Computed values

We ran PBEsol on ordered Hf$_{0.5}$Ti$_{0.5}$ [C2] and found that its V/N is 19.1 A^3/atom.
We ran PET-OMat-S (machine-learned potential) on ordered Zn$_{0.25}$Cd$_{0.75}$Se [P$\bar{4}$3m] and found that its B$_{0}$ is 46 GPa.
We ran PBEsol on cubic SrHfO$_{3}$ [Pm$\bar{3}$m] and found that its V/N is 13.7 A^3/atom.
We ran PBEsol on inverse spinel MgGa$_{2}$O$_{4}$ [Imma] (uniaxial [001] strain of +0.75%) and found that its ΔE vs. the undeformed cell is 0.276 meV/atom and its σ$_{uniaxial}$ (tensile > 0) is 1.316 GPa.